First-principles data

## rhombohedral Ca3Pt7B2 [R-3m, #166]
r2SCAN results
interband part of Im ε(ω) at a photon energy of 3 eV: 9.9
interband part of Im ε(ω) at a photon energy of 5 eV: 5.7

## Ti2VIr [P4/mmm]
r2SCAN results
interband part of Im ε(ω) at a photon energy of 3 eV: 20
interband part of Im ε(ω) at a photon energy of 5 eV: 12